Calculated properties

Within r2SCAN+rVV10, the KBa4Sr3Bi3Te3 (10-11) surface (space group R3) (remark: may be polar) is found to have a surface energy σ of 0.67 J/m^2.
The (100) surface of Mg10Sb2Te7 (space group I-4m2) was studied in r2SCAN+rVV10, where its surface energy σ equals 0.55 J/m^2.
Within r2SCAN+rVV10, the Sr4GeTe2 (22-1) surface (space group Cc) (remark: may be polar) is found to have a surface energy σ of 0.69 J/m^2.
Within r2SCAN, the (010) surface of NbMo2Ga2B4 (space group Immm) is found to have a surface energy σ of 1.41 J/m^2.
Within r2SCAN+rVV10, the alpha-germanium selenide (100) surface is found to have a surface energy σ of 0.25 J/m^2.
Within r2SCAN, the TiTa3Re4 (12-38) surface (space group R-3m) is found to have a surface energy σ of 3.59 J/m^2.
Within r2SCAN+rVV10, the Ta2RuOs (221) surface (space group Fm-3m) is found to have a surface energy σ of 2.76 J/m^2.
the AgFe2F7 (10-1) surface (space group P-1) was studied in r2SCAN, where its surface energy σ equals 0.40 J/m^2.